Calculated properties

formula; system; method; remark; result
otherwise chlorine-covered, 2×1-reconstructed (001) surface of silicon; reaction Si2Cl6(g) → Si2Cl5* + Cl* (dissociative adsorption) at the two atoms of one dimer (bare Si and bare Si), 2.36 nm² cell; transition-state theory on HSE06-D3(BJ)//r2SCAN+rVV10 with a ωB97M-V cluster correction; r2SCAN+rVV10 missed its lab check on barriers; "log10 of the rate constant (s⁻¹) for reaction from the adsorbed state at 800 °C 9.0; log10 of the rate constant (s⁻¹) for reaction from the adsorbed state at 1000 °C 9.5"
a-Si₃N₄ (NH₂ areal density = 4.3 nm⁻², NH areal density = 4.3 nm⁻²); etch step (*N)2(*NH)Si(NH2) + HF(g) + NH3(g) → (*N)(*NH)SiF(NH2) + *NH + NH3(g) (HF breaking the Si-N back bond (to *N), with NH3 as the proton's relay), at the Si that starts bonded to N at 1.71, N at 1.71, N at 1.81 and N at 1.85 Å, whose 1.81 Å bond breaks, 1.16 nm² cell; transition-state theory on rev-vdW-DF2//r2SCAN+rVV10; "r2SCAN+rVV10 missed its lab check on barriers; a lower path may exist; a proton is already shared or passed in the adsorbed state; its edge-sharing tetrahedra may be unusually reactive; one patch of a glass that a learned potential made; one site of one small amorphous model; the surface is metastable, as it has a lower form"; "log10 of the rate constant in s⁻¹ for reaction from the adsorbed state at 25 °C -22.4; log10 of the rate constant in s⁻¹ for reaction from the adsorbed state at 250 °C -6.9; log10 of the rate constant in s⁻¹ for reaction from the adsorbed state at 600 °C 1.4"
a-SiO₂ at a surface coverage of 4.1 OH/nm²; "reaction O-H* + O-Sn(OH)3* → (O)2Sn(OH)2* + H2O (condensation; following O-H* + SnCl4 → O-SnCl3* + HCl and then O-SnCl3* + H2O → O-SnCl2(OH)* + HCl and then O-SnCl2(OH)* + H2O → O-SnCl(OH)2* + HCl and then O-SnCl(OH)2* + H2O → O-Sn(OH)3* + HCl; the grafted Sn is bonded to one O and one OH of the surface), 1.45 nm² cell"; transition-state theory on RPBE//r2SCAN+rVV10; "not checked against measurements; one patch of a glass that a learned potential made"; "log₁₀ k at 100 °C (barrier crossing, k in s⁻¹) 10.6; log₁₀ k at 200 °C (barrier crossing, k in s⁻¹) 10.9; log₁₀ k at 300 °C (barrier crossing, k in s⁻¹) 11.2; log₁₀ k at 400 °C (barrier crossing, k in s⁻¹) 11.3"
Ge(100)-(2×1) with one SH and one H on each dimer, all SH on the same side of the dimer row; etch step (*Ge)2(*GeH)Ge(SH) + HF(g) + H2O(g) → (*Ge)2(*GeH)GeF + H2O(g) + H2S(g) (HF replacing SH, with H2O as the proton's relay), at a site where one Ge atom starts bonded to S at 2.26, Ge at 2.45, Ge at 2.46, Ge at 2.50 Å, 1.28 nm² cell; transition-state theory on ωB97M-V//r2SCAN+rVV10; r2SCAN+rVV10 missed its lab check on barriers; "log10 of the rate constant (s⁻¹) from the adsorbed state at 25 °C -9.4; log10 of the rate constant (s⁻¹) from the adsorbed state at 250 °C -0.4; log10 of the rate constant (s⁻¹) from the adsorbed state at 600 °C 4.4"
2×1-reconstructed Si(001) surface with its top layer of Ge, otherwise clean; "reaction CH2CH(CH3)2* → H* + CH2C(CH3)2(g) (β-hydride elimination; the group's β H atom goes to a surface Ge atom that is two bonds from its site) at the two atoms of one dimer (Ge-CH2CH(CH3)2 and Ge-H), 2.36 nm² cell"; transition-state theory on HSE06-D3(BJ)//r2SCAN+rVV10; "not checked against measurements; a state with two lone dangling bonds may have a lower, spin-polarized form; the products lie above the transition state"; "log₁₀ k at 400 °C (barrier crossing, k in s⁻¹) 2.8; log₁₀ k at 600 °C (barrier crossing, k in s⁻¹) 5.2; log₁₀ k at 800 °C (barrier crossing, k in s⁻¹) 6.8; log₁₀ k at 1000 °C (barrier crossing, k in s⁻¹) 7.9"